With r²SCAN, we obtain for KFeO3 (Pm-3m) a density ρ of 4.32 g/cc, a cohesive energy of 4.11 eV per atom and an electronic DOS g(EF) of 0.31 per eV per atom.

With r²SCAN, we obtain for KZn4TlSb4 (I4) a V/N of 26.4 Å3/atom.

With r²SCAN, we obtain for HgCs2SiF6 (#225) a formation energy of -3.02 eV per atom.

With r²SCAN+rVV10, we obtain for PbCs2Cl2F4 (#139) a net magnetization of 0.00 μ_B/atom.

With r²SCAN, we obtain for Mg5CaP4 (#164) a V/N of 20.5 Å3/atom.

Calculations on CrZnBaO4 (#173) with GGA-PBE yield a formation energy of -2.05 eV per atom.

Calculations on ZrYF7 (#4) with r²SCAN yield a V/N of 15.5 Å3/atom.

Calculations on GaBeBS4 (#1) with HSEsol yield a formation energy of -0.63 eV per atom.

With r²SCAN, we obtain for ZrPS (#129) (no spin) a K0 of 124 GPa.

With HSE06, we obtain for Al2Cs3H5 (#65) a theoretical band gap of 0.87 eV.

Calculations on Ta2Ti3Ge3 (#193) with r²SCAN yield a net magnetization of 0.00 μ_B/atom.

With DD-r²SCANH, we obtain for zabuyelite (Li2CO3) (C2/c) a difference between the lowest direct and fundamental band gaps (E_dir − Eg) in DD-r2SCANH of 0.16 eV.

Calculations on Cu2PO4F (#15) with the learned potential PET-MAD, at its own relaxed structure and not DFT's yield a volume after relaxation with a machine learning potential of 11.39 Å3/atom, a formation energy from a machine learning potential at its own optimized geometries of -1.567 eV per atom and an energy relative to competing phases from a machine-learning potential at its own optimized geometries of 48 meV/atom.

Calculations on Al2EuTe4 (#97) with r²SCAN yield a density ρ of 5.14 g/cc, an energy above the convex hull of competing phases of 15 meV/atom and a cohesive energy of 3.60 eV per atom.

Calculations on TaHfLuO6 (#31) with HSE06 yield a theoretical minimum direct band gap of 5.38 eV, a density ρ of 10.08 g/cc and an energy above the convex hull of competing phases of 91 meV/atom.

With HSE06, we obtain for Ag2BaSiS4 (#121) a net magnetization of 0.00 μ_B/atom.

With r²SCAN+rVV10, we obtain for InSiSe3 (#162) a V/N of 25.0 Å3/atom.

With r²SCAN, we obtain for scheelite-type PrAsO4 (remark: 4f levels left out) a theoretical band gap of 4.93 eV.

Calculations on BiSnNa (#186) with HSE06 yield a theoretical band gap of 0.00 eV.

With r²SCAN, we obtain for YMn2B2 (I4/mmm) a K0 of 122 GPa.

With r²SCAN, we obtain for Mn3Mg2CuO8 (#8) a net magnetization of 0.71 μ_B/atom.

Calculations on ordered HfTe0.5S1.5 (#164) with rev-vdW-DF2 yield a V/N of 23.8 Å3/atom.

With r²SCAN, we obtain for K3PdC3N3 (#189) a net magnetization of 0.00 μ_B/atom.

With r²SCAN+rVV10, we obtain for Rb6K2Pd3Sb8 (C2/m) a formation energy of -0.54 eV per atom.